[r²SCAN+rVV10] ScPt(110)/hexagonal MoTe2(0001), coincidence cell 2: shortest nearest-neighbor distance across the interface = 2.92 Å, dipole potential step across the interface = -0.507 eV
[r²SCAN+rVV10] Ag(111)/hexagonal MoS2(0001): shortest nearest-neighbor distance across the interface = 2.78 Å, dipole potential step across the interface = 0.0515 eV
[r²SCAN+rVV10] VNi3(001)/MgTa2O6(101): shortest nearest-neighbor distance across the interface = 1.84 Å, dipole potential step across the interface = 0.672 eV
[r²SCAN+rVV10] ZrH2(101)/InAs(110), coincidence cell 2: shortest nearest-neighbor distance across the interface = 2.57 Å, dipole potential step across the interface = -0.430 eV
[r²SCAN+rVV10] PtCoO2(01-12)/LaVO4(011): shortest nearest-neighbor distance across the interface = 1.86 Å, dipole potential step across the interface = 0.710 eV
[r²SCAN+rVV10] P21/m TaS3(10-1) on P63mc ZnO(10-10): shortest nearest-neighbor distance across the interface = 2.37 Å, dipole potential step across the interface = -0.413 eV
[r²SCAN+rVV10] MgS(100)/MgAl2O4(100): shortest nearest-neighbor distance across the interface = 1.94 Å
[r²SCAN+rVV10] Fm-3m Ag(100) on Cmc21 Al4CO4(010), fit 2: shortest nearest-neighbor distance across the interface = 2.35 Å, dipole potential step across the interface = -0.438 eV